DFT results

With r²SCAN+rVV10, we obtain for monoclinic P<sub>6</sub>PdPt<sub>2</sub> (P2<sub>1</sub>/c) a mass density of 8.09 g/cm3, an E<sub>compound</sub> − E<sub>competing</sub> phases of 16 meV per atom and a cohesive energy E<sub>c</sub> of 4.90 eV per atom. Calculations on orthorhombic lithium carbide (Immm) with r²SCAN+rVV10 yield a shear modulus G of 31 GPa and a tensile modulus of 75 GPa. Calculations on CoAl5(BO3)6 (P-1) (temperature: 300) with Boltzmann equation in the hybrid HSE06 yield a Tr(κ<sub>ph</sub>)/3 at 300 K at the HSE06 level of 33.2 W/m·K, a lattice thermal conductivity along the least conductive direction at 300 K (BTE, HSE06) of 30.01 W/m·K, a highest-to-lowest directional ratio of lattice thermal conductivity κ<sub>l</sub> at 300 K obtained by solving the BTE with HSE06 of 1.17 and a mean relative phonon linewidth at 300 K (BTE, HSE06) of 0.56 %. Calculations on tetragonal Al<sub>2</sub>BiS<sub>4</sub> (P4/nnc) with Meep, on r²SCAN with the gap of HSE06 yield an ER of the wire-grid polarizer (WGP) at 248 nm of 29.0 dB and a wire-grid transmission for the passed polarisation at 248 nm of 44 %. With r2SCAN, we obtain for cubic Co<sub>3</sub>Mn (Fm-3m) a mass density of 8.36 g/cm3, an E<sub>compound</sub> − E<sub>competing</sub> phases of 18 meV per atom, a cohesive energy E<sub>c</sub> of 4.45 eV per atom and an electronic DOS g(E<sub>F</sub>) of 0.65 per eV per atom. Calculations on tetragonal Co<sub>4</sub>Ge<sub>5</sub>Li<sub>4</sub>NiTa<sub>4</sub> (I-4) with r2SCAN yield a total magnetic moment per atom of 0.00 Bohr magnetons per atom. With DD-RSH-CAM with spin-orbit coupling, we obtain for tetragonal Al<sub>2</sub>CuKTe<sub>4</sub> (I-4) a theoretical DD-RSH-CAM direct–fundamental gap difference E<sub>g</sub>,dir − E<sub>g</sub> of 0.00 eV. Calculations on La2(SeO3)3 (Cc) with HSE06 yield a theoretical band gap of 5.35 eV. With r2SCAN, we obtain for tetragonal Ca<sub>4</sub>DyO<sub>5</sub> (I4/m) a bulk modulus B of 127 GPa. With BSE on r²SCAN, we obtain for MgAl3NOF12 (P1) a X-ray linear dichroism (XLD) at the oxygen K edge of 14.65 Mb and a BSE core-exciton binding energy of the first O K-edge peak of 7.5 eV. Calculations on tetragonal Bi<sub>7</sub>In<sub>3</sub>Mg<sub>2</sub>Ta<sub>3</sub> (P4/nmm) with r2SCAN yield a mass density of 9.16 g/cm3, an E<sub>compound</sub> − E<sub>competing</sub> phases of 92 meV per atom, a cohesive energy E<sub>c</sub> of 3.38 eV per atom and an electronic DOS g(E<sub>F</sub>) of 0.41 per eV per atom. With r2SCAN, we obtain for RbBa3Ca12Nb16O48 (Pm) a total magnetic moment per atom of 0.00 Bohr magnetons per atom. Calculations on monoclinic scandium metaphosphate (Cc) with r2SCAN yield a bulk modulus B of 47 GPa. With r²SCANh, we obtain for cubic Ag<sub>3</sub>CuMg<sub>4</sub>Sb<sub>4</sub> (P-43m) a volume per atom of 22.1 A^3/atom. With Boltzmann equation in PET-OMat, on a structure that the potential relaxed and DFT didn't, we obtain for cubic Cu<sub>6</sub>HfO<sub>8</sub> (Fm-3m) (temperature: 300, grain: 50) a mean lattice thermal conductivity κ<sub>L</sub> at 300 K (BTE, machine learning potential) of 8.40 W/m·K, a largest principal value of the lattice thermal conductivity tensor at 300 K (machine learning interatomic potential, phonon BTE) of 8.40 W/m·K, a lattice contribution to the thermal conductivity at 300 K, minimized over direction (Boltzmann equation, ML interatomic potential) of 8.40 W/m·K, a max/min LTC anisotropy at 300 K (MLIP-BTE) of 1.00, an average isotopically pure lattice thermal conductivity at 300 K (BTE, machine-learning potential) of 8.47 W/m·K and an average phonon linewidth as a percentage of frequency at 300 K from a BTE calculation with a machine learning potential (MLP) of 2.33 %. Calculations on hexagonal CdNaSb (P6<sub>3</sub>mc) (temperature: 300) with Boltzmann equation in PET-MAD, on a structure that the potential relaxed and DFT didn't yield an off-diagonal share of the lattice thermal conductivity at 300 K in an MLIP-based BTE calculation of 7.10 %, a four-phonon scattering fraction for heat-carrying phonons at 300 K (BTE, MLIP) of 8.4 %, a Λ<sub>50</sub> at 300 K (phonon BTE, MLIP) of 16.5 nm, a BTE-calculated a-axis lattice thermal conductivity κ<sub>L</sub> at T = 300 K using a machine learning potential (MLP) of 1.61 W/m·K, a lattice thermal conductivity κ<sub>b</sub> at 300 K from BTE calculations with an ML potential of 1.61 W/m·K and a phonon thermal conductivity along the c axis at 300 K from the BTE with an ML potential of 1.78 W/m·K.